{"compound": "RuSbO4", "space_group": "I4_1md", "system": "gap: own, wavelength: 248, period: 100, width: 30, height: 150", "method": "Meep, on r²SCAN", "wire-grid extinction ratio at 248 nm [dB]": 14.4, "wire-grid transmittance at 248 nm [%]": 60}
{"compound": "Ti5Tl", "space_group": "Cmmm", "method": "r2SCAN", "largest atomic moment [μB]": 1.18, "magnetisation [T]": 0.00, "size of the spin polarisation at Fermi level [%]": 0.00, "lead of parallel spins over the best other order [meV per magnetic atom]": -45}
{"compound": "ZnBe3Se4", "space_group": "P-43m", "method": "HSE06", "calculated least direct gap [eV]": 3.56}
{"compound": "LaNi2P2", "space_group": "I4/mmm", "method": "fully quasi-harmonic phonons in HSE06 (with r²SCAN's k-mesh correction)", "mean linear thermal expansion at 300 K in the full quasi-harmonic approximation by HSE06 [10⁻⁶/K]": 15.1}
{"compound": "Sc3Te3Se", "space_group": "I4_132", "method": "r2SCAN", "density [g/cm³]": 5.28, "energy above competing phases [meV/atom]": 43, "cohesive energy [eV/atom]": 4.60, "states at Fermi level [per eV per atom]": 0.49}
{"compound": "zinc-blende CdS", "space_group": "F-43m", "method": "HSE06", "lattice thermal conductivity along a at 300 K by the Boltzmann equation in HSE06 [W/(m K)]": 18.84, "lattice thermal conductivity along b at 300 K by the Boltzmann equation in HSE06 [W/(m K)]": 18.84, "lattice thermal conductivity along c at 300 K by the Boltzmann equation in HSE06 [W/(m K)]": 18.84, "free path beyond which half of the heat is carried at 300 K by the Boltzmann equation in HSE06 [nm]": 231.2, "mean lattice thermal conductivity with one isotope of each element at 300 K by the Boltzmann equation in HSE06 [W/(m K)]": 19.88, "share of the heat-carrying phonons' scattering that is by four-phonon collisions in HSE06 at 300 K [%]": 29.4, "experiment": "CdS (greenockite, P63mc): thermal conductivity = 14 W/(m K) (in the basal plane); CdS (phase not stated): thermal conductivity = 0.2 W/(cm K) (along c, 300 K, lattice part)"}
{"compound": "Zr2TaC2", "space_group": "P-3m1", "method": "r2SCAN", "volume [Å³/atom]": 14.6}
{"compound": "ordered Mg0.25Hg0.25Zn0.5Se", "space_group": "I-42m", "method": "strained cells' stresses (r²SCAN+rVV10)", "longitudinal modulus, as AMSET was given it [GPa]": 87}
{"compound": "Ca2C", "space_group": "P4/mmm", "method": "r2SCAN", "formation energy [eV/atom]": -0.07}
{"compound": "NiGeTeO6", "space_group": "P312", "method": "r²SCAN+U", "density [g/cm³]": 6.18, "energy above competing phases [meV/atom]": 19}
{"compound": "Gd2Si2O7", "space_group": "Pnma", "method": "r2SCAN", "calculated band gap [eV]": 4.96}
{"compound": "W2AlSi3", "space_group": "P4mm", "method": "r2SCAN", "bulk modulus [GPa]": 217}
{"compound": "RbScO2", "space_group": "R-3m", "method": "r2SCAN", "lattice thermal conductivity in its best direction at 300 K by the Boltzmann equation in r2SCAN [W/(m K)]": 9.84}
{"compound": "AgMg2AlS4", "space_group": "Pmn2_1", "method": "r²SCAN+rVV10", "density [g/cm³]": 2.97, "energy above competing phases [meV/atom]": 22, "cohesive energy [eV/atom]": 4.13}
{"compound": "SrAg2Se2", "space_group": "P-3m1", "method": "HSE06", "calculated band gap [eV]": 1.50}
{"compound": "NiZr2N2", "space_group": "I4/mmm", "method": "r2SCAN", "bulk modulus [GPa]": 240}